Relaxed structures from a DFT study of Mg on Si's site at the C core of the Frank partial of vacancy type in SiC (P63mc)

They can include metastable forms and reference structures, such as a clean host or a free molecule. Learned potentials proposed many of the starting structures, and made any amorphous part.

The defect in the dipole's cell (C360MgSi359, charge -1, net moment 1 μB), relaxed in r2SCAN:
720
Lattice="15.9459 -19.0004 0.0069 16.0182 19.0004 0.1043 0 0 12.3107" pbc="T T T"
C 15.937 -9.073 0.032
Si 19.473 -8.429 0.049
C 14.2 -6.49 0.049
C 21.252 -8.987 0.052
C 19.482 -6.541 0.072
Si 15.984 -5.929 0.067
Si 21.237 -5.863 0.075
C 16.035 -4.059 0.103
C 21.254 -3.997 0.094
C 10.723 -3.724 0.063
Si 17.797 -3.437 0.109
Si 12.555 -3.342 0.099
C 17.876 -1.564 0.148
C 8.988 2.868 0.118
Si 10.728 3.744 0.148
Si 21.248 3.99 0.146
Si 16.032 4.056 0.15
C 10.69 5.607 0.114
Si 7.115 5.763 0.066
C 21.276 5.85 0.107
C 16.011 5.929 0.122
Si 12.456 6.373 0.116
Si 17.77 6.571 0.115
C 7.126 7.67 0.062
C 12.469 8.253 0.095
C 17.769 8.462 0.091
Si 10.661 8.684 0.085
Si 15.992 9.077 0.09
C 10.665 10.566 0.064
C 12.7 -1.517 0.18
Si 10.987 -0.878 0.219
Si 16.135 -0.936 0.158
Si 21.36 -0.913 0.15
C 16.126 0.929 0.189
Si 14.388 1.548 0.201
Si 19.54 1.551 0.22
C 14.295 3.408 0.158
C 19.493 3.421 0.155
C 11.037 0.912 0.276
C 21.276 0.916 0.303
Si 9.21 1.017 0.358
Mg 6.356 0.332 1.13
C 25.257 0.461 1.346
C 8.011 -3.349 1.405
Si 4.438 -2.287 1.432
C 4.333 -0.42 1.398
Si 0.782 0.32 1.434
C 16.78 -16.752 1.476
C 18.617 -14.191 1.525
C 13.233 -14.039 1.503
Si 15.034 -13.49 1.516
C 15.043 -11.57 1.544
C 9.731 -11.102 1.519
Si 13.288 -10.825 1.537
C 7.946 -8.394 1.503
Si 11.517 -8.153 1.54
C 6.168 -5.682 1.48
Si 7.976 -5.237 1.463
C 2.611 -2.93 1.452
Si 24.23 -1.103 1.539
C 30.881 -0.308 1.542
Si 27.184 0.53 1.48
C 6.356 2.521 1.513
Si 2.671 2.878 1.48
Si 20.405 -13.496 1.553
C 20.398 -11.567 1.576
Si 18.607 -10.989 1.564
C 18.597 -9.089 1.582
C 13.269 -8.933 1.555
C 23.926 -8.74 1.601
Si 16.83 -8.454 1.578
Si 22.119 -8.301 1.597
C 16.846 -6.565 1.603
C 22.119 -6.432 1.61
C 11.526 -6.273 1.557
Si 18.611 -5.934 1.614
Si 13.342 -5.836 1.591
Si 23.867 -5.71 1.601
C 18.649 -4.061 1.641
C 13.404 -3.987 1.635
C 23.844 -3.889 1.598
Si 15.185 -3.419 1.647
Si 20.398 -3.403 1.642
Si 9.822 -3.036 1.601
Si 25.498 -2.977 1.593
C 29.106 -2.935 1.568
C 27.364 2.52 1.564
Si 29.188 3.024 1.578
Si 8.017 3.354 1.628
Si 23.877 3.799 1.577
C 8.046 5.259 1.617
C 23.933 5.645 1.589
Si 25.755 6.001 1.602
Si 9.777 6.11 1.644
Si 20.415 6.508 1.643
C 9.801 7.992 1.627
Si 7.982 8.381 1.605
C 15.124 8.421 1.634
C 20.418 8.389 1.622
Si 23.994 8.72 1.61
Si 13.33 8.94 1.63
Si 18.656 9.078 1.626
C 13.32 10.84 1.608
C 18.642 10.974 1.607
Si 11.512 11.299 1.602
Si 22.203 11.414 1.604
Si 16.856 11.63 1.605
C 11.496 13.214 1.59
C 16.835 13.545 1.585
Si 13.217 14.087 1.582
Si 18.632 14.169 1.58
Si 14.969 16.753 1.558
C 15.281 -1.554 1.694
C 20.493 -1.542 1.683
Si 13.551 -0.919 1.717
Si 18.733 -0.936 1.692
C 13.564 0.924 1.747
C 18.697 0.928 1.749
Si 16.959 1.562 1.727
C 11.679 3.32 1.698
C 16.896 3.438 1.692
C 22.092 3.359 1.689
Si 13.408 3.988 1.691
Si 18.641 4.055 1.689
C 13.372 5.84 1.66
C 18.641 5.931 1.657
Si 15.125 6.535 1.656
C 9.95 -1.2 1.775
Si 11.82 1.505 1.791
Si 22.168 1.514 1.881
C 8.729 -0.152 2.053
C 7.43 -0.674 2.713
Si 24.478 1.275 2.832
Si 7.206 -2.561 2.917
Si 3.537 0.288 2.913
C 14.038 -16.693 3.009
Si 15.875 -16.1 3.019
Si 12.383 -13.3 3.046
Si 8.849 -7.857 3.042
C 8.839 -5.965 3.023
Si 5.315 -4.948 3.01
C 5.352 -3.012 2.976
C 1.679 -0.326 2.98
C 28.053 -0.271 3.043
C 3.585 2.244 3.008
Si 5.407 2.967 3.021
C 15.913 -14.171 3.051
Si 17.715 -13.553 3.067
C 17.717 -11.631 3.097
C 12.385 -11.387 3.072
Si 15.944 -10.969 3.089
Si 21.262 -10.875 3.126
Si 10.639 -10.573 3.061
C 15.937 -9.073 3.109
C 21.252 -8.986 3.131
C 10.603 -8.685 3.072
Si 14.18 -8.368 3.101
Si 19.473 -8.429 3.127
Si 24.8 -8.038 3.142
C 14.2 -6.49 3.127
C 19.482 -6.541 3.149
C 24.801 -6.167 3.139
Si 15.984 -5.929 3.145
Si 10.664 -5.581 3.096
Si 26.522 -5.268 3.136
C 10.716 -3.718 3.143
Si 22.992 -3.316 3.136
C 26.492 -3.339 3.129
Si 28.157 -2.334 3.102
C 23.157 -1.419 3.111
Si 29.956 0.354 3.078
C 24.697 3.092 3.095
Si 26.544 3.323 3.113
C 5.367 4.926 3.102
C 26.601 5.245 3.137
Si 7.114 5.763 3.144
Si 23.075 6.328 3.14
C 7.126 7.67 3.144
C 23.077 8.2 3.147
C 10.665 10.566 3.144
C 21.304 10.842 3.145
C 15.974 10.978 3.149
Si 14.175 11.551 3.143
Si 19.539 11.586 3.143
C 14.145 13.491 3.125
C 19.528 13.501 3.123
Si 15.927 14.186 3.12
C 15.894 16.112 3.101
Si 17.721 16.749 3.088
Si 21.237 -5.863 3.153
C 16.035 -4.059 3.18
C 21.254 -3.997 3.172
Si 17.797 -3.436 3.186
Si 12.551 -3.341 3.177
C 17.876 -1.563 3.226
Si 16.135 -0.935 3.234
Si 21.36 -0.913 3.228
C 8.989 2.874 3.187
C 14.294 3.409 3.234
C 19.493 3.421 3.232
Si 10.729 3.747 3.223
Si 21.249 3.99 3.224
Si 16.031 4.056 3.227
C 10.691 5.608 3.19
C 21.276 5.85 3.184
C 16.011 5.929 3.199
Si 12.457 6.374 3.194
Si 17.77 6.571 3.193
C 12.469 8.254 3.174
C 17.769 8.462 3.169
Si 10.661 8.684 3.163
Si 21.322 8.955 3.157
Si 15.992 9.077 3.169
C 12.688 -1.514 3.254
Si 10.972 -0.878 3.295
C 11.029 0.911 3.349
C 16.125 0.93 3.265
Si 14.387 1.549 3.275
Si 19.54 1.551 3.298
C 21.277 0.916 3.381
Si 9.206 1.03 3.461
Si 6.33 0.234 4.264
C 4.48 -0.358 4.431
C 25.257 0.461 4.424
Si 7.977 -5.245 4.549
C 8.01 -3.358 4.5
C 2.628 -2.903 4.526
Si 4.462 -2.306 4.497
Si 0.774 0.322 4.513
Si 2.668 2.878 4.547
C 16.778 -16.752 4.555
C 18.615 -14.193 4.605
C 13.233 -14.039 4.581
Si 15.033 -13.489 4.594
Si 20.4 -13.493 4.635
C 15.042 -11.57 4.622
C 9.731 -11.103 4.597
Si 18.605 -10.988 4.644
Si 13.287 -10.825 4.615
C 13.268 -8.933 4.633
C 7.946 -8.394 4.581
Si 11.516 -8.152 4.617
C 11.525 -6.272 4.634
C 6.167 -5.684 4.558
C 29.106 -2.935 4.647
Si 24.23 -1.103 4.617
C 30.878 -0.307 4.625
Si 27.184 0.53 4.559
C 6.344 2.304 4.552
C 27.364 2.52 4.642
Si 14.969 16.754 4.636
C 20.396 -11.566 4.661
C 18.597 -9.088 4.66
C 23.926 -8.742 4.68
Si 16.83 -8.454 4.655
Si 22.119 -8.301 4.675
C 16.846 -6.565 4.68
C 22.119 -6.433 4.689
Si 18.612 -5.935 4.691
Si 13.343 -5.835 4.668
Si 23.867 -5.709 4.679
C 18.649 -4.062 4.719
C 13.404 -3.986 4.711
C 23.844 -3.889 4.676
Si 15.185 -3.419 4.724
Si 20.398 -3.403 4.719
Si 9.82 -3.023 4.685
Si 25.498 -2.977 4.671
Si 29.188 3.024 4.656
Si 8.034 3.31 4.702
Si 23.877 3.799 4.655
C 8.029 5.225 4.694
C 23.933 5.645 4.667
C 13.372 5.84 4.738
C 18.641 5.931 4.735
Si 25.754 6.001 4.68
Si 9.775 6.098 4.721
Si 15.125 6.535 4.735
Si 20.415 6.508 4.721
C 9.797 7.984 4.704
Si 7.982 8.379 4.684
C 15.124 8.421 4.712
C 20.418 8.389 4.7
Si 23.994 8.72 4.688
Si 13.33 8.94 4.708
Si 18.656 9.078 4.704
C 13.32 10.84 4.687
C 18.642 10.974 4.686
Si 11.512 11.299 4.681
Si 22.202 11.412 4.682
Si 16.859 11.633 4.683
C 11.496 13.214 4.668
C 16.841 13.554 4.663
Si 13.217 14.088 4.66
Si 18.641 14.175 4.656
C 15.279 -1.554 4.769
C 20.493 -1.542 4.76
Si 13.549 -0.918 4.791
Si 18.734 -0.936 4.768
C 13.564 0.924 4.821
C 18.697 0.928 4.826
Si 16.959 1.562 4.803
C 11.679 3.319 4.773
C 16.896 3.438 4.769
C 22.092 3.359 4.767
Si 13.408 3.988 4.768
Si 18.641 4.055 4.766
C 9.95 -1.185 4.866
Si 11.821 1.503 4.866
Si 22.168 1.514 4.959
C 8.771 -0.068 5.116
C 7.291 -0.557 5.644
Si 24.477 1.275 5.91
Si 7.188 -2.516 5.974
C 1.714 -0.324 6.04
Si 3.565 0.307 6
C 14.038 -16.692 6.087
Si 15.875 -16.099 6.097
C 15.912 -14.171 6.13
Si 17.713 -13.555 6.144
Si 12.383 -13.3 6.124
C 12.384 -11.386 6.149
Si 10.638 -10.573 6.139
C 10.603 -8.684 6.149
Si 8.85 -7.858 6.121
C 8.84 -5.964 6.103
Si 5.318 -4.947 6.088
C 5.351 -3.004 6.051
C 28.053 -0.271 6.122
C 3.585 2.24 6.084
Si 5.403 2.914 6.103
C 17.716 -11.633 6.174
Si 15.943 -10.97 6.167
Si 21.263 -10.877 6.203
C 15.937 -9.073 6.187
C 21.254 -8.988 6.21
Si 14.181 -8.368 6.179
Si 19.474 -8.431 6.205
Si 24.8 -8.039 6.219
C 14.201 -6.491 6.203
C 19.483 -6.542 6.227
C 24.801 -6.168 6.217
Si 15.985 -5.93 6.222
Si 21.237 -5.863 6.23
Si 10.666 -5.578 6.172
Si 26.522 -5.268 6.214
C 21.254 -3.997 6.25
C 10.718 -3.715 6.219
Si 22.992 -3.315 6.214
C 26.492 -3.338 6.207
Si 28.158 -2.333 6.181
C 23.156 -1.419 6.188
Si 29.956 0.355 6.157
C 24.697 3.092 6.173
Si 26.544 3.323 6.191
C 5.38 4.883 6.16
C 26.601 5.245 6.215
Si 7.116 5.749 6.221
Si 23.074 6.328 6.218
C 7.126 7.659 6.22
C 23.076 8.2 6.225
C 17.769 8.463 6.247
Si 10.659 8.681 6.241
Si 21.322 8.955 6.235
Si 15.992 9.078 6.247
C 10.664 10.564 6.221
C 21.305 10.843 6.224
C 15.975 10.981 6.226
Si 14.176 11.552 6.221
Si 19.54 11.588 6.221
C 14.148 13.494 6.202
C 19.531 13.506 6.2
Si 15.931 14.189 6.198
C 15.903 16.117 6.177
Si 17.731 16.752 6.167
C 16.036 -4.059 6.256
Si 17.797 -3.437 6.263
Si 12.554 -3.34 6.254
C 17.877 -1.564 6.302
C 12.697 -1.514 6.332
Si 16.136 -0.935 6.309
Si 21.36 -0.913 6.305
C 16.126 0.93 6.341
C 8.99 2.866 6.27
C 14.294 3.409 6.311
C 19.492 3.421 6.31
Si 10.732 3.744 6.302
Si 21.248 3.99 6.302
Si 16.032 4.056 6.305
C 10.69 5.604 6.268
C 21.275 5.849 6.262
C 16.011 5.929 6.277
Si 12.457 6.373 6.272
Si 17.77 6.571 6.27
C 12.469 8.253 6.251
Si 10.985 -0.873 6.375
C 11.05 0.916 6.433
Si 14.388 1.549 6.351
Si 19.539 1.551 6.375
C 21.276 0.916 6.458
Si 9.23 1.025 6.542
Si 6.344 0.24 7.363
C 4.489 -0.354 7.511
C 25.256 0.462 7.502
C 16.783 -16.752 7.631
C 6.17 -5.676 7.635
Si 7.977 -5.227 7.62
C 8.006 -3.321 7.563
C 2.632 -2.9 7.606
Si 4.465 -2.304 7.582
Si 0.793 0.324 7.589
Si 27.183 0.53 7.636
C 6.347 2.294 7.636
Si 2.669 2.877 7.633
C 18.617 -14.197 7.68
C 13.232 -14.039 7.658
Si 15.032 -13.489 7.672
Si 20.407 -13.514 7.707
C 15.042 -11.57 7.7
C 20.401 -11.581 7.731
C 9.731 -11.103 7.674
Si 18.608 -10.994 7.719
Si 13.287 -10.825 7.693
C 18.599 -9.093 7.737
C 13.269 -8.933 7.71
Si 16.831 -8.456 7.733
C 7.945 -8.395 7.658
Si 11.518 -8.153 7.694
C 11.528 -6.273 7.709
Si 13.345 -5.836 7.744
Si 25.497 -2.976 7.748
C 29.109 -2.933 7.724
Si 24.229 -1.103 7.695
C 30.891 -0.306 7.698
C 27.364 2.52 7.72
Si 29.188 3.025 7.734
Si 23.877 3.799 7.733
C 23.932 5.645 7.745
C 11.497 13.214 7.745
C 16.844 13.556 7.741
Si 13.219 14.088 7.738
Si 18.644 14.177 7.736
Si 14.974 16.756 7.714
C 23.926 -8.744 7.757
Si 22.12 -8.301 7.752
C 16.847 -6.566 7.758
C 22.12 -6.433 7.766
Si 18.612 -5.935 7.769
Si 23.867 -5.709 7.756
C 18.649 -4.062 7.796
C 13.408 -3.987 7.787
C 23.844 -3.889 7.754
Si 15.188 -3.419 7.8
Si 20.398 -3.403 7.797
Si 9.824 -3.017 7.76
C 15.286 -1.555 7.845
C 20.492 -1.542 7.838
Si 18.733 -0.937 7.846
Si 8.037 3.305 7.785
C 16.896 3.438 7.847
C 22.092 3.359 7.845
Si 13.41 3.988 7.846
Si 18.641 4.055 7.844
C 8.029 5.22 7.773
C 13.373 5.84 7.815
C 18.641 5.931 7.813
Si 25.754 6.001 7.758
Si 9.775 6.095 7.799
Si 15.125 6.536 7.812
Si 20.415 6.508 7.799
C 9.797 7.981 7.782
Si 7.981 8.375 7.761
C 15.124 8.422 7.79
C 20.418 8.389 7.778
Si 23.994 8.719 7.765
Si 13.329 8.94 7.786
Si 18.656 9.079 7.782
C 13.32 10.841 7.764
C 18.643 10.976 7.764
Si 11.512 11.298 7.758
Si 22.205 11.415 7.76
Si 16.86 11.635 7.761
C 9.964 -1.184 7.944
Si 13.56 -0.918 7.867
C 13.575 0.925 7.9
C 18.696 0.928 7.903
Si 11.835 1.505 7.947
Si 16.958 1.561 7.881
C 11.681 3.32 7.853
Si 22.167 1.514 8.037
C 8.779 -0.074 8.176
C 7.302 -0.555 8.713
Si 24.477 1.275 8.988
C 5.356 -3 9.131
Si 7.196 -2.504 9.068
C 1.72 -0.323 9.119
Si 3.575 0.307 9.096
C 14.04 -16.692 9.163
Si 15.877 -16.099 9.176
C 15.913 -14.172 9.206
Si 17.714 -13.556 9.223
Si 12.383 -13.3 9.202
C 12.384 -11.386 9.227
Si 15.943 -10.97 9.244
Si 10.638 -10.573 9.216
C 10.604 -8.684 9.226
Si 8.85 -7.857 9.195
C 8.842 -5.965 9.171
Si 10.668 -5.581 9.246
Si 5.321 -4.942 9.169
C 28.055 -0.27 9.196
Si 29.958 0.355 9.232
C 3.589 2.239 9.166
Si 5.408 2.91 9.198
C 5.381 4.881 9.238
Si 17.734 16.753 9.249
C 17.716 -11.634 9.25
Si 21.263 -10.877 9.276
C 15.937 -9.073 9.265
C 21.254 -8.988 9.284
Si 14.181 -8.368 9.256
Si 19.474 -8.431 9.282
Si 24.8 -8.039 9.296
C 14.201 -6.49 9.281
C 19.483 -6.542 9.304
C 24.801 -6.168 9.294
Si 15.985 -5.93 9.3
Si 21.237 -5.863 9.308
Si 26.523 -5.268 9.29
C 16.035 -4.059 9.335
C 21.254 -3.997 9.327
C 10.726 -3.72 9.289
Si 17.797 -3.437 9.341
Si 12.559 -3.342 9.329
Si 22.992 -3.315 9.292
C 26.492 -3.338 9.284
Si 28.158 -2.333 9.257
C 23.156 -1.419 9.266
C 24.697 3.092 9.25
Si 26.544 3.323 9.269
C 26.601 5.245 9.293
C 10.689 5.604 9.346
Si 7.116 5.748 9.3
C 21.276 5.849 9.34
Si 23.074 6.328 9.295
Si 12.457 6.373 9.35
Si 17.77 6.571 9.348
C 7.126 7.659 9.297
C 23.076 8.2 9.302
C 12.468 8.252 9.328
C 17.769 8.463 9.325
Si 10.659 8.681 9.319
Si 21.322 8.956 9.313
Si 15.992 9.079 9.324
C 10.664 10.564 9.298
C 21.306 10.845 9.301
C 15.976 10.981 9.303
Si 14.176 11.553 9.298
Si 19.541 11.59 9.299
C 14.149 13.494 9.28
C 19.534 13.509 9.279
Si 15.932 14.19 9.277
C 15.904 16.118 9.256
C 17.877 -1.564 9.381
C 12.712 -1.517 9.406
Si 11.006 -0.876 9.448
Si 16.136 -0.936 9.389
Si 21.359 -0.913 9.383
C 16.128 0.929 9.421
Si 14.391 1.548 9.433
C 8.991 2.862 9.351
C 14.295 3.408 9.39
C 19.492 3.421 9.388
Si 10.733 3.743 9.381
Si 21.248 3.99 9.379
Si 16.032 4.056 9.383
C 16.011 5.929 9.355
C 11.059 0.914 9.508
C 21.275 0.916 9.536
Si 19.539 1.551 9.453
Si 9.24 1.018 9.608
Si 6.372 0.199 10.468
C 8.025 -3.357 10.633
C 4.499 -0.359 10.605
C 25.257 0.461 10.579
C 16.783 -16.752 10.708
C 13.233 -14.039 10.736
Si 15.033 -13.49 10.749
C 7.947 -8.393 10.734
C 6.171 -5.678 10.714
Si 7.983 -5.239 10.693
C 2.632 -2.9 10.685
Si 4.471 -2.301 10.668
Si 0.783 0.322 10.666
Si 27.185 0.53 10.713
C 6.352 2.306 10.732
Si 2.674 2.875 10.72
C 18.617 -14.195 10.757
Si 20.402 -13.497 10.779
C 15.043 -11.57 10.777
C 20.397 -11.568 10.802
C 9.731 -11.102 10.752
Si 18.606 -10.989 10.795
Si 13.288 -10.825 10.77
C 18.597 -9.089 10.815
C 13.269 -8.933 10.788
C 23.926 -8.742 10.833
Si 16.83 -8.454 10.81
Si 22.119 -8.301 10.829
Si 11.517 -8.153 10.771
C 16.846 -6.565 10.836
C 22.119 -6.433 10.843
C 11.526 -6.273 10.787
Si 18.611 -5.935 10.846
Si 13.343 -5.836 10.823
Si 23.867 -5.709 10.834
C 23.844 -3.889 10.831
Si 9.834 -3.034 10.832
Si 25.498 -2.977 10.826
C 29.107 -2.934 10.801
Si 24.229 -1.103 10.772
C 30.883 -0.307 10.771
C 27.364 2.52 10.797
Si 29.189 3.024 10.811
Si 23.877 3.799 10.811
C 23.933 5.645 10.822
Si 25.754 6.001 10.836
Si 7.982 8.379 10.838
Si 23.994 8.721 10.842
C 13.32 10.84 10.84
C 18.643 10.976 10.841
Si 11.512 11.299 10.834
Si 22.204 11.416 10.838
Si 16.86 11.635 10.839
C 11.496 13.214 10.822
C 16.843 13.555 10.819
Si 13.218 14.088 10.815
Si 18.644 14.178 10.815
Si 14.972 16.755 10.791
C 18.649 -4.062 10.874
C 13.406 -3.987 10.867
Si 15.187 -3.419 10.879
Si 20.398 -3.403 10.875
C 15.284 -1.555 10.927
C 20.492 -1.542 10.916
Si 13.556 -0.919 10.95
Si 18.733 -0.937 10.925
Si 8.033 3.308 10.866
C 11.68 3.319 10.933
C 16.896 3.438 10.925
C 22.092 3.359 10.922
Si 13.409 3.988 10.925
Si 18.641 4.055 10.922
C 8.03 5.224 10.851
C 13.373 5.84 10.893
C 18.641 5.931 10.89
Si 9.775 6.097 10.878
Si 15.125 6.535 10.889
Si 20.415 6.508 10.876
C 9.797 7.983 10.86
C 15.124 8.421 10.866
C 20.418 8.389 10.855
Si 13.33 8.94 10.863
Si 18.656 9.079 10.859
C 10.001 -1.206 11.001
C 13.571 0.923 10.982
C 18.697 0.928 10.982
Si 11.83 1.504 11.027
Si 16.959 1.561 10.961
Si 22.167 1.514 11.114
C 8.805 -0.149 11.231
C 7.397 -0.686 11.668
Si 7.201 -2.505 12.109
Si 24.478 1.275 12.065
C 14.039 -16.692 12.241
Si 5.32 -4.936 12.247
C 5.354 -2.998 12.212
C 1.691 -0.325 12.187
Si 3.56 0.289 12.2
Si 15.877 -16.1 12.253
C 15.914 -14.171 12.284
Si 17.716 -13.554 12.3
Si 12.383 -13.3 12.279
C 17.718 -11.631 12.328
C 12.385 -11.387 12.305
Si 15.944 -10.969 12.322
Si 10.639 -10.573 12.294
C 10.604 -8.684 12.304
Si 14.18 -8.368 12.334
Si 8.85 -7.857 12.274
C 8.841 -5.966 12.253
Si 10.666 -5.583 12.327
Si 28.157 -2.334 12.335
C 23.156 -1.419 12.344
C 28.054 -0.271 12.275
Si 29.958 0.354 12.309
C 3.594 2.243 12.251
Si 5.416 2.961 12.293
C 24.697 3.092 12.328
Si 26.544 3.323 12.346
C 5.369 4.924 12.302
C 15.897 16.114 12.332
Si 17.727 16.75 12.328
Si 21.262 -10.875 12.353
Si 24.8 -8.038 12.374
C 24.801 -6.167 12.372
Si 26.522 -5.268 12.368
Si 22.992 -3.316 12.369
C 26.492 -3.338 12.362
C 26.602 5.245 12.37
Si 23.075 6.328 12.373
C 23.077 8.201 12.38
Si 21.322 8.956 12.39
C 21.305 10.843 12.378
C 15.974 10.978 12.38
Si 14.175 11.552 12.376
Si 19.541 11.589 12.376
C 14.146 13.492 12.357
C 19.532 13.506 12.357
Si 15.929 14.187 12.354
